Computed values

We ran GGA-PBEsol on In2Ga3AlAs6 in P3m1 and found that its formation energy is -0.26 eV per atom. When NiCu2 in P-3m1 is calculated with GGA-PBEsol, the formation energy is 0.00 eV per atom. We ran r²SCAN+D3(BJ) on ordered HfTeSe0.5S3.5 in P1 and found that its formation energy is -0.92 eV per atom. When WMoTiC3 in P-6 is calculated with r²SCAN+rVV10, the formation energy is -0.17 eV per atom. When MgGaAlSe2Te2 in C2 is calculated with LDA, the formation energy is -0.67 eV per atom. We ran HSE on Zn2ScGa3O8 in R-3m and found that its formation energy is -2.17 eV per atom. When CuSn in P6/mmm is calculated with optB86b-vdW, the formation energy is 0.05 eV per atom. We ran r²SCAN on MgZr2Au3 in P4/mmm and found that its formation energy is -0.57 eV per atom. When MgScCu in I4mm is calculated with PET-OMat-S (machine-learned potential), the formation energy is -0.12 eV per atom. When Ga5AlN2Sb4 in P3m1 is calculated with vdW-DF2 (remark: doubtful: it includes the strain energy of another functional's geometry), the formation energy is 0.15 eV per atom. We ran r²SCAN on NaAgS in P4/nmm and found that its formation energy is -0.74 eV per atom. When L12 Au3Li is calculated with r²SCAN, the formation energy is -0.37 eV per atom.